crystal & symmetry & system & theory & remark & result \\
\hline
P21/c monoclinic phase of ZrO$_{2}$ with Ga dopants at 12.5% of cation sites and charge-neutralizing O vacancies at 3.12% of sites & - & film constrained in plane to the (111) net of the polar phase, biaxially strained by -2%, own lowest-energy orientation, alloy modeled by one Zr$_{28}$Ga$_{4}$O$_{62}$ SQS & r²SCAN+rVV10 & the monoclinic phase is strongly distorted & average in-plane stress (positive = tensile, negative = compressive) -2.4 GPa \\
diamond cubic Si & Fd-3m & Bi on Si's site next to S on Si's site, in its lowest form at each charge & HSE06 hybrid DFT & - & Ω$_{rel}$ at q = 0 11.9 Å³; strain derivative of the formation energy in charge state 0 under tensile biaxial strain in the (001) plane -91 meV/%; dE_f/dε for uniaxial stress ∥ [110] (ε > 0 in tension, q = 0, min. over orientations) -74 meV/%; highest slope of formation energy vs. tensile strain among defect orientations, uniaxial stress along [110], charge 0 -12 meV/% \\
cubic Sc$_{2}$O$_{3}$ & Ia$\bar{3}$ & molybdenum interstitial & r2SCAN meta-GGA & the spin is unsure; a lower state may be missing & Mo local moment for q = +5 (PAW sphere) 0.74 μB; Mo local moment for q = +4 (PAW sphere) 1.48 μB; Mo local moment for q = +3 (PAW sphere) 2.22 μB; Mo local moment for q = +1 (PAW sphere) 0.78 μB \\
amorphous Ga-Zn oxide (Ga:Zn = 2:1) & - & O atom (bonded to 3 Ga at 1.83 to 2.03 Å), defect-free, quenched sample 7 & LAK on r²SCAN geometries & such values missed their lab check; a learned potential made the glass & ¹⁷O quadrupolar coupling constant C_Q 5.60 MHz \\